Calculations on Sr5H2Si2O8 (space group #14) with hybrid DFT (HSE06) yield a net magnetic moment of 0.00 μB/atom.
With hybrid DFT (HSE06), we obtain for cubic spinel ZnAl2S4 a net magnetic moment of 0.00 μB/atom.
Calculations on NiGeO4 (space group Pnma) with r²SCAN+rVV10 yield a net magnetic moment of 0.00 μB/atom.
Calculations on BaSr3Ti2O8 (space group #99) with hybrid DFT (HSE06) yield a net magnetic moment of 0.00 μB/atom.
With DFT (r2SCAN), we obtain for Ti2MoReRh2C3 (space group #186) a net magnetic moment of 0.00 μB/atom.
Calculations on RbGdTiO4 (space group #113) with DFT (r2SCAN) yield a net magnetic moment of 0.00 μB/atom.
Calculations on TaWCoNiB2 (space group #31) with DFT (r2SCAN) yield a net magnetic moment of 0.00 μB/atom.
Calculations on Sr32Ge7RuN32 (space group #5) with r²SCANh yield a net magnetic moment of 0.00 μB/atom.